When Co₂PdPt₃ (P4/mmm) is calculated with r²SCAN, the 400–700 nm absorption cross section per volume of a sphere in water in the small-particle limit is 12 μm²/μm³ and the 700–1350 nm absorption cross section per volume of a sphere in water in the small-particle limit is 3.0 μm²/μm³. We ran r²SCAN on BaTiSeS₂ (C222₁) and found that its 400–700 nm absorption cross section per volume of a sphere in water in the small-particle limit is 9.9 μm²/μm³ and its 700–1350 nm absorption cross section per volume of a sphere in water in the small-particle limit is 3.4 μm²/μm³. We ran r²SCAN on In₈As (I4/mmm) and found that its 400–700 nm absorption cross section per volume of a sphere in water in the small-particle limit is 6.0 μm²/μm³ and its 700–1350 nm absorption cross section per volume of a sphere in water in the small-particle limit is 1.5 μm²/μm³. We ran r²SCAN on Sc₂HfAs₂ (P4/mbm) and found that its 400–700 nm absorption cross section per volume of a sphere in water in the small-particle limit is 14 μm²/μm³ and its 700–1350 nm absorption cross section per volume of a sphere in water in the small-particle limit is 6.1 μm²/μm³. When Rh₂NiGa (Fm3̄m) is calculated with r²SCAN, the 400–700 nm absorption cross section per volume of a sphere in water in the small-particle limit is 13 μm²/μm³ and the 700–1350 nm absorption cross section per volume of a sphere in water in the small-particle limit is 3.1 μm²/μm³. When YPt4In4 (P63/mmc) is calculated with r²SCAN, the 400–700 nm absorption cross section per volume of a sphere in water in the small-particle limit is 21 μm²/μm³ and the 700–1350 nm absorption cross section per volume of a sphere in water in the small-particle limit is 5.6 μm²/μm³. We ran r²SCAN on BaAgAu (P-6m2) and found that its 400–700 nm absorption cross section per volume of a sphere in water in the small-particle limit is 34 μm²/μm³ and its 700–1350 nm absorption cross section per volume of a sphere in water in the small-particle limit is 8.6 μm²/μm³. We ran r²SCAN on LaCo2BP (I4mm) and found that its 400–700 nm absorption cross section per volume of a sphere in water in the small-particle limit is 17 μm²/μm³ and its 700–1350 nm absorption cross section per volume of a sphere in water in the small-particle limit is 5.2 μm²/μm³. We ran r²SCAN on SrCa₂Cu (Cmcm) and found that its 400–700 nm absorption cross section per volume of a sphere in water in the small-particle limit is 63 μm²/μm³ and its 700–1350 nm absorption cross section per volume of a sphere in water in the small-particle limit is 6.2 μm²/μm³. We ran r²SCAN on CoRu₄Ir₄ (I4/mmm) and found that its 400–700 nm absorption cross section per volume of a sphere in water in the small-particle limit is 6.5 μm²/μm³ and its 700–1350 nm absorption cross section per volume of a sphere in water in the small-particle limit is 1.8 μm²/μm³. We ran r²SCAN on Pd2Pt3Sn2 (C2/m) and found that its 400–700 nm absorption cross section per volume of a sphere in water in the small-particle limit is 19 μm²/μm³ and its 700–1350 nm absorption cross section per volume of a sphere in water in the small-particle limit is 5.3 μm²/μm³. When CaRuPd2Ga4 (R-3m) is calculated with r²SCAN, the 400–700 nm absorption cross section per volume of a sphere in water in the small-particle limit is 19 μm²/μm³ and the 700–1350 nm absorption cross section per volume of a sphere in water in the small-particle limit is 6.4 μm²/μm³. We ran r²SCAN on ScMgAu2Zn2 (P-3m1) and found that its 400–700 nm absorption cross section per volume of a sphere in water in the small-particle limit is 22 μm²/μm³ and its 700–1350 nm absorption cross section per volume of a sphere in water in the small-particle limit is 5.3 μm²/μm³. When Au₃InGa₇ (R3̄c) is calculated with r²SCAN, the 400–700 nm absorption cross section per volume of a sphere in water in the small-particle limit is 8.5 μm²/μm³ and the 700–1350 nm absorption cross section per volume of a sphere in water in the small-particle limit is 2.4 μm²/μm³. When BaRuIrSi2 (I-4m2) is calculated with r²SCAN, the 400–700 nm absorption cross section per volume of a sphere in water in the small-particle limit is 17 μm²/μm³ and the 700–1350 nm absorption cross section per volume of a sphere in water in the small-particle limit is 6.9 μm²/μm³. When SrMg₂Au₄Al (R3̄m) is calculated with r²SCAN, the 400–700 nm absorption cross section per volume of a sphere in water in the small-particle limit is 14 μm²/μm³ and the 700–1350 nm absorption cross section per volume of a sphere in water in the small-particle limit is 4.2 μm²/μm³. When Ag5AsSe6 (C2/m) is calculated with r²SCAN, the 400–700 nm absorption cross section per volume of a sphere in water in the small-particle limit is 21 μm²/μm³ and the 700–1350 nm absorption cross section per volume of a sphere in water in the small-particle limit is 8.3 μm²/μm³. When TlSe-type InGaSe2 (I4/mcm) is calculated with r2SCAN+rVV10, the 400–700 nm absorption cross section per volume of a sphere in water in the small-particle limit is 8.2 μm²/μm³ and the 700–1350 nm absorption cross section per volume of a sphere in water in the small-particle limit is 4.3 μm²/μm³. We ran r2SCAN+rVV10 on Ca₂Mn₂Si₂C (I4/mmm) and found that its 400–700 nm absorption cross section per volume of a sphere in water in the small-particle limit is 17 μm²/μm³ and its 700–1350 nm absorption cross section per volume of a sphere in water in the small-particle limit is 6.7 μm²/μm³. We ran r²SCAN on Y₂CoIrSi₄ (Amm2) and found that its 400–700 nm absorption cross section per volume of a sphere in water in the small-particle limit is 19 μm²/μm³ and its 700–1350 nm absorption cross section per volume of a sphere in water in the small-particle limit is 7.1 μm²/μm³. We ran r²SCAN on YPt₂Zn₂ (I4/mmm) and found that its 400–700 nm absorption cross section per volume of a sphere in water in the small-particle limit is 22 μm²/μm³ and its 700–1350 nm absorption cross section per volume of a sphere in water in the small-particle limit is 4.7 μm²/μm³. When Mg₂CuAl (P4mm) is calculated with r²SCAN, the 400–700 nm absorption cross section per volume of a sphere in water in the small-particle limit is 7.7 μm²/μm³ and the 700–1350 nm absorption cross section per volume of a sphere in water in the small-particle limit is 2.0 μm²/μm³. We ran r²SCAN on CuAuSb₃ (P6̄c2) and found that its 400–700 nm absorption cross section per volume of a sphere in water in the small-particle limit is 13 μm²/μm³ and its 700–1350 nm absorption cross section per volume of a sphere in water in the small-particle limit is 1.9 μm²/μm³. We ran r²SCAN on LaGaSi (P3m1) and found that its 400–700 nm absorption cross section per volume of a sphere in water in the small-particle limit is 15 μm²/μm³ and its 700–1350 nm absorption cross section per volume of a sphere in water in the small-particle limit is 5.6 μm²/μm³.